Calculated properties

Formula  Symmetry  Case  Theory  Result
PdNi5Sn2  No. 25  -  rSCAN  D(E) averaged from about 0.2 eV below to about 0.2 eV above EF 0.612 states/eV per atom
wurtzite InSb  -  +0.75% shear strain between [0001] and [11-20]  PBEsol  ⟨dNN⟩ 2.820 Å; minimum first-shell distance around Sb 2.820 Å; maximum first-shell Sb–neighbour separation r_max 2.830 Å
IrPdGeSi  No. 6  -  PET-OMat-S (machine-learned potential)  bulk modulus K 159 GPa
MnFePtNi9  No. 156  -  PBEsol  magnetic moment per atom 0.98 Bohr magnetons per atom
MgZn2O3  No. 44  at 15 GPa  mBJ  me* 0.39 mₑ
WCrO6  No. 123  -  PET-OMat-S (machine-learned potential)  volume per atom 13.8 Å^3/atom
SnS2  -  sheet, +3% biaxial strain in its plane  PW91  EA 5.46 eV
KGdIr2S6  No. 123  at 4 GPa  HSEsol  calculated energy band gap 0.00 eV